Calculated properties

cubic ThIrBi (F-43m, No. 216), (1 1 0) surface plane, 12.0 Å film by r2SCAN+SOC => surface energy 1.09 J/m2
tetragonal Mg₂La₃In (P4/mmm, No. 123), (1 0 1) surface plane, 14.8 Å film by optB86b-vdW (remark: doubtful: it includes the strain energy of another functional's geometry) => surface energy 1.00 J/m2
CdHg3Te4 (R3m), (11-20) surface, 4.6 Å film by PET-OMat-S (machine-learned potential) => surface energy 0.09 J/m2
monoclinic Au₅Sn₂Sb₂ (C2/m, No. 12), (0 1 0) surface plane, 8.9 Å film by N12 (remark: doubtful: it includes the strain energy of another functional's geometry) => surface energy 0.36 J/m2
trigonal NaLi₂LaP₂ (P-3m1, No. 164), (11-20) surface plane, 4.3 Å film by optB88-vdW (remark: doubtful: it includes the strain energy of another functional's geometry) => surface energy 0.90 J/m2
tetragonal RuPtNi₂ (I-4m2, No. 119), (1 0 0) surface plane, 7.3 Å film by GGA-PBEsol => surface energy 2.77 J/m2
trigonal Sr₂Ca₄La (P3m1, No. 156), (11-20) surface plane, 9.7 Å film by GGA-PBEsol => surface energy 0.53 J/m2
trigonal Ti₆Ta₂Mo (P-3, No. 147), (11-20) surface plane, 11.8 Å film by EAM (force field) (remark: doubtful) => surface energy 1.60 J/m2
rock salt AgCl, (0 0 1) surface plane, 16.3 Å film by GGA-PBEsol => surface energy 0.20 J/m2
monoclinic Au₃Sn₄ (C2/m, No. 12), (1 0 0) surface plane, 7.5 Å film by vdW-DF3-opt2 (remark: doubtful: it includes the strain energy of another functional's geometry) => surface energy 0.85 J/m2
orthorhombic Ta₁₁Nb (Cmmm, No. 65), (0 1 0) surface plane, 20.9 Å film by SevenNet-l3i5 (machine-learned potential) => surface energy 1.88 J/m2
hexagonal Mg₃La (P6₃/mmc, No. 194), (0001) surface plane, 5.2 Å film by vdW-DF-C09 (remark: doubtful: it includes the strain energy of another functional's geometry) => surface energy 1.01 J/m2
rhombohedral Ca₄La (R-3m, No. 166), (11-20) surface plane, 3.8 Å film by r²SCAN => surface energy 0.65 J/m2
tetragonal BaRhGe₃ (I4mm, No. 107), (1 0 0) surface plane, 4.5 Å film by HSE (remark: doubtful: it includes the strain energy of another functional's geometry) => surface energy 0.85 J/m2
AcAt3 (P63/m), (0001) surface, 4.9 Å film by GGA-PBEsol => surface energy 0.14 J/m2
hexagonal Pd₂Sn (P-62m, No. 189), (10-10) surface plane, 12.8 Å film by GGA-PBEsol => surface energy 1.47 J/m2
NaAg2Cl3 (I4/mmm), (110) surface, 11.0 Å film by r2SCAN-L (remark: doubtful: it includes the strain energy of another functional's geometry) => surface energy 0.21 J/m2
Ca2PtP (Amm2), (010) surface, 8.6 Å film by r²SCAN => surface energy 0.83 J/m2
tetragonal Sc₄O₅ (I4/m, No. 87), (0 0 1) surface plane, 4.3 Å film by MACE-MPA-0 (machine-learned potential) => surface energy 0.41 J/m2
CdSn4Te5 (I4), (100) surface, 9.8 Å film by r²SCAN (remark: doubtful: it includes the strain energy of another functional's geometry) => surface energy 0.24 J/m2
AgSbS (Pnma), (100) surface, 12.3 Å film by GGA-PBEsol => surface energy 0.28 J/m2
orthorhombic La₄SSe₅ (Immm, No. 71), (1 0 0) surface plane, 6.5 Å film by r²SCAN => surface energy 0.95 J/m2
cubic NiSb₂ (Pa-3, No. 205), (0 0 1) surface plane, 9.3 Å film by BEEF-vdW (remark: doubtful: it includes the strain energy of another functional's geometry) => surface energy 0.52 J/m2
monoclinic RhPt₈Pd₂ (C2/m, No. 12), (1 0 0) surface plane, 20.3 Å film by HSE12s (remark: doubtful: it includes the strain energy of another functional's geometry) => surface energy 1.72 J/m2